First-principles data

With PBE, we obtain for RuCoNi(11-20) surface [P3m1, No. 156] (6.5 Å thick film) a surface energy σ of 2.36 J m-2. With PBEsol, we obtain for VW2Si6(010) surface [C2/m, No. 12] (9.0 Å thick film) a surface energy σ of 2.50 J m-2. Calculations on AuCuSn2(11-20) surface [P-3m1, No. 164] (8.5 Å thick film) with PBEsol yield a surface energy σ of 0.89 J m-2. Calculations on ZrTiN2(110) surface [P4/mmm, No. 123] (6.6 Å thick film) with MACE-MPA-0 (machine-learned potential) yield a surface energy σ of 1.35 J m-2. Calculations on Si2CGe(10-10) surface [P6_3mc, No. 186] (11.8 Å thick film) with PBE+D3(BJ) (remark: doubtful: it includes the strain energy of another functional's geometry) yield a surface energy σ of 0.54 J m-2. With SevenNet-0 (machine-learned potential), we obtain for zinc-blende mercury(II) selenide(110) surface [F-43m, No. 216] (6.6 Å thick film) a surface energy σ of 0.13 J m-2. With RPBE+D3, we obtain for magnesium metasilicate ilmenite(0001) surface (4.6 Å thick film) (remark: doubtful: it includes the strain energy of another functional's geometry) a surface energy σ of 1.48 J m-2. Calculations on the (110) surface of Na2HgO2 [I4/mmm] (9.8 Å film) with PBE yield a surface energy σ of 0.22 J m-2.